With HSE06 at r²SCAN's lattice, we obtain for B on Al's site next to interstitial N in wurtzite AlN (P63mc) (charge +2, Cs symmetry) a mean separation of the defect's boron atom from 3 neighbouring nitrogen atoms of 1.459 angstrom and a ⟨d(N–N)⟩ over 2 N neighbors of the defect N of 1.402 angstrom.